Calculated properties

Within RPBE//r2SCAN+rVV10, a neutral S atom on C's site in H-terminated 3C-SiC(001)-(2×1) (1.52 nm² slab cell) (remark: r2SCAN+rVV10 missed its lab check) is found to have a segregation energy from the eighth atomic layer to the second atomic layer (negative if favourable) of 0.02 eV, a segregation energy from the eighth atomic layer to the fourth atomic layer (between the dimer rows) (negative if favourable) of 0.17 eV, a segregation energy from the eighth atomic layer to the fourth atomic layer (under a dimer row) (negative if favourable) of 0.65 eV and a segregation energy from the eighth atomic layer to the sixth atomic layer (negative if favourable) of 0.21 eV.